PBEsol predicts that the band of the Si-Si stretch of SiH3 bonded to Si (mixed with the motion of the slab's own bonds; one mode per cell) at the reacting site after the step SiH4(g) → SiH3* + H* (at the two atoms of one dimer (bare Si and bare Si)) on clean (2 × 1) Si(001) surface (2.4 nm² cell) (remark: not checked against measurements; the product may have lower forms) has an IIR per cell (E ⊥ surface) of 0.2 km/mol.